{"compound": "Li5TaO5", "space_group": "C2/m", "system": "rhodium replacing tantalum (Rh_Ta)", "method": "the study of a defect (r2SCAN, against HSE06's band edges)", "defect formation energy at mid-gap under the most favorable growth conditions [eV]": -0.21}
{"compound": "ErTa2N4", "space_group": "Pnma", "method": "r2SCAN meta-GGA", "volume [Å³/atom]": 12}
{"compound": "Cu16FeMo7O32", "space_group": "P1", "method": "r2SCAN meta-GGA", "volume [Å³/atom]": 13}
{"compound": "Th2AgZnSi2", "space_group": "Pmm2", "system": "neutral missing zinc atom (V_Zn)", "method": "r2SCAN+rVV10", "total magnetic moment difference (cell with one vacancy minus perfect cell) [μ_B]": 0.00}